First-principles data

r2SCAN+rVV10 predicts that Ge2HBr·2H2O (space group Cm) has a total magnetic moment per atom of 0.00 μB/atom.
r2SCAN+rVV10 gives Bi4O7 (space group Pna21) a total magnetic moment per atom of 0.00 μB/atom.